Computed values

Hydrogen at an interstitial site complexed with a germanium dopant on a silicon site in low quartz (silicon dioxide) (total magnetic moment 0 μB for q = +1 and 1 μB for q = 0) was studied in HSE06 (remark: it has rearranged away from the named sites; one charge is never the lowest (negative U); such energies were too low in their lab check), where its vertical emission energy for radiative capture of an electron by the defect in charge state +1 equals 0.47 eV, its E<sub>opt</sub> (vertical), electron photoionization to the conduction band from charge 0 equals 6.06 eV, its vertical emission energy for radiative hole capture at charge state 0 equals 1.77 eV and its vertical photoionization energy for hole emission from charge state +1 equals 7.35 eV.